Simulation summary

InLiS2 (P3m1) was studied in HSE06 with spin-orbit coupling, where its excess of the least direct gap over the band gap by HSE06 with spin-orbit coupling equals 0.21 eV and its narrowing of HSE06's band gap by spin-orbit coupling equals 0.01 eV.
Ti2GeO6 (Ibam) was studied in HSE06 with spin-orbit coupling, where its excess of the least direct gap over the band gap by HSE06 with spin-orbit coupling equals 0.00 eV and its narrowing of HSE06's band gap by spin-orbit coupling equals 0.00 eV.
Zn4TeSe3 (Pmm2) was studied in HSE06 with spin-orbit coupling, where its excess of the least direct gap over the band gap by HSE06 with spin-orbit coupling equals 0.00 eV and its narrowing of HSE06's band gap by spin-orbit coupling equals 0.13 eV.
Within HSE06 with spin-orbit coupling, TiGeTe4 (Cmc21) is found to have an excess of the least direct gap over the band gap by HSE06 with spin-orbit coupling of 0.08 eV and a narrowing of HSE06's band gap by spin-orbit coupling of 0.12 eV.
Within HSE06 with spin-orbit coupling, AuTlTe3 (P2_1/m) is found to have an excess of the least direct gap over the band gap by HSE06 with spin-orbit coupling of 0.19 eV and a narrowing of HSE06's band gap by spin-orbit coupling of 0.04 eV.
Within HSE06 with spin-orbit coupling, Bi2In4S9 (P21/m) is found to have an excess of the least direct gap over the band gap by HSE06 with spin-orbit coupling of 0.05 eV and a narrowing of HSE06's band gap by spin-orbit coupling of 0.30 eV.
Within HSE06 with spin-orbit coupling, K2PbIn2O6 (C2/m) is found to have an excess of the least direct gap over the band gap by HSE06 with spin-orbit coupling of 0.06 eV and a narrowing of HSE06's band gap by spin-orbit coupling of -0.01 eV.
Within HSE06 with spin-orbit coupling, AuBiO2 (C2/c) is found to have an excess of the least direct gap over the band gap by HSE06 with spin-orbit coupling of 0.30 eV and a narrowing of HSE06's band gap by spin-orbit coupling of 0.27 eV.
SrMg2Bi2 (P-3m1) was studied in HSE06 with spin-orbit coupling, where its excess of the least direct gap over the band gap by HSE06 with spin-orbit coupling equals 0.00 eV and its narrowing of HSE06's band gap by spin-orbit coupling equals 0.65 eV.
SiSeS (Ima2) was studied in HSE06 with spin-orbit coupling, where its excess of the least direct gap over the band gap by HSE06 with spin-orbit coupling equals 0.27 eV and its narrowing of HSE06's band gap by spin-orbit coupling equals 0.01 eV.
vysotskite (PdS) was studied in HSE06 with spin-orbit coupling, where its excess of the least direct gap over the band gap by HSE06 with spin-orbit coupling equals 0.20 eV and its narrowing of HSE06's band gap by spin-orbit coupling equals -0.01 eV.
Ba2GeAs2 (P21/c) was studied in HSE06 with spin-orbit coupling, where its excess of the least direct gap over the band gap by HSE06 with spin-orbit coupling equals 0.26 eV and its narrowing of HSE06's band gap by spin-orbit coupling equals 0.01 eV.
Ga2SiS (I-42d) was studied in HSE06 with spin-orbit coupling, where its excess of the least direct gap over the band gap by HSE06 with spin-orbit coupling equals 0.21 eV and its narrowing of HSE06's band gap by spin-orbit coupling equals 0.02 eV.
cubic Li3Sb was studied in HSE06 with spin-orbit coupling, where its excess of the least direct gap over the band gap by HSE06 with spin-orbit coupling equals 1.91 eV and its narrowing of HSE06's band gap by spin-orbit coupling equals 0.22 eV.
Within HSE06 with spin-orbit coupling, HgAg2SiTe2Se2 (C2) is found to have an excess of the least direct gap over the band gap by HSE06 with spin-orbit coupling of 0.00 eV and a narrowing of HSE06's band gap by spin-orbit coupling of 0.15 eV.
BiSe2 (C2/m) was studied in HSE06 with spin-orbit coupling, where its excess of the least direct gap over the band gap by HSE06 with spin-orbit coupling equals 0.20 eV and its narrowing of HSE06's band gap by spin-orbit coupling equals 0.54 eV.
Sn2BeMgAs4 (I-4) was studied in HSE06 with spin-orbit coupling, where its excess of the least direct gap over the band gap by HSE06 with spin-orbit coupling equals 0.00 eV and its narrowing of HSE06's band gap by spin-orbit coupling equals 0.12 eV.
2H-WSe2 was studied in HSE06 with spin-orbit coupling, where its excess of the least direct gap over the band gap by HSE06 with spin-orbit coupling equals 0.28 eV and its narrowing of HSE06's band gap by spin-orbit coupling equals 0.09 eV.
Within HSE06 with spin-orbit coupling, BiTlS2 (R-3m) is found to have an excess of the least direct gap over the band gap by HSE06 with spin-orbit coupling of 0.00 eV and a narrowing of HSE06's band gap by spin-orbit coupling of 0.56 eV.
Within HSE06 with spin-orbit coupling, stannite CdCu2GeTe4 is found to have an excess of the least direct gap over the band gap by HSE06 with spin-orbit coupling of 0.04 eV and a narrowing of HSE06's band gap by spin-orbit coupling of 0.23 eV.
Ga2CuAgO4 (P-6m2) was studied in HSE06 with spin-orbit coupling, where its excess of the least direct gap over the band gap by HSE06 with spin-orbit coupling equals 1.34 eV and its narrowing of HSE06's band gap by spin-orbit coupling equals 0.00 eV.
Within HSE06 with spin-orbit coupling, AgPbSbTe3 (P3m1) is found to have an excess of the least direct gap over the band gap by HSE06 with spin-orbit coupling of 0.30 eV and a narrowing of HSE06's band gap by spin-orbit coupling of 0.31 eV.
Within HSE06 with spin-orbit coupling, PtRb2As2 (Cmcm) is found to have an excess of the least direct gap over the band gap by HSE06 with spin-orbit coupling of 0.02 eV and a narrowing of HSE06's band gap by spin-orbit coupling of 0.03 eV.
CdO (Fm-3m) was studied in HSE06 with spin-orbit coupling, where its excess of the least direct gap over the band gap by HSE06 with spin-orbit coupling equals 1.36 eV and its narrowing of HSE06's band gap by spin-orbit coupling equals 0.02 eV.
Within HSE06 with spin-orbit coupling, BaTe2F10 (C2/c) is found to have an excess of the least direct gap over the band gap by HSE06 with spin-orbit coupling of 0.13 eV and a narrowing of HSE06's band gap by spin-orbit coupling of 0.10 eV.
Tl2KBS3 (P2_1/m) was studied in HSE06 with spin-orbit coupling, where its excess of the least direct gap over the band gap by HSE06 with spin-orbit coupling equals 0.00 eV and its narrowing of HSE06's band gap by spin-orbit coupling equals 0.25 eV.
lithium niobite (NbLiO2) was studied in HSE06 with spin-orbit coupling, where its excess of the least direct gap over the band gap by HSE06 with spin-orbit coupling equals 0.00 eV and its narrowing of HSE06's band gap by spin-orbit coupling equals 0.06 eV.
Within HSE06 with spin-orbit coupling, Cs2Se2 (Immm) is found to have an excess of the least direct gap over the band gap by HSE06 with spin-orbit coupling of 0.19 eV and a narrowing of HSE06's band gap by spin-orbit coupling of 0.03 eV.
Sr2Hf3S8 (C2/m) was studied in HSE06 with spin-orbit coupling, where its excess of the least direct gap over the band gap by HSE06 with spin-orbit coupling equals 0.08 eV and its narrowing of HSE06's band gap by spin-orbit coupling equals 0.00 eV.
BiLa3S6 (P2_1/m) was studied in HSE06 with spin-orbit coupling, where its excess of the least direct gap over the band gap by HSE06 with spin-orbit coupling equals 0.03 eV and its narrowing of HSE06's band gap by spin-orbit coupling equals 0.03 eV.
Within HSE06 with spin-orbit coupling, Bi3O2Se3 (I4/mmm) is found to have an excess of the least direct gap over the band gap by HSE06 with spin-orbit coupling of 0.00 eV and a narrowing of HSE06's band gap by spin-orbit coupling of 0.51 eV.
Within HSE06 with spin-orbit coupling, Na2PbIn2O6 (C2/m) is found to have an excess of the least direct gap over the band gap by HSE06 with spin-orbit coupling of 0.12 eV and a narrowing of HSE06's band gap by spin-orbit coupling of -0.02 eV.